Simulation summary

Within HSE06, C on O's site next to N on O's site in alpha-Al2O3 [R-3c] (charge +1, spin 1, about C1 symmetry) (remark: the ground state is unsure) is found to have a net spin on all the Al atoms of 0.31 electrons, a net spin on all the C atoms of 1.03 electrons, a net spin on all the N atoms of 0.37 electrons and a net spin on all the O atoms of 0.28 electrons.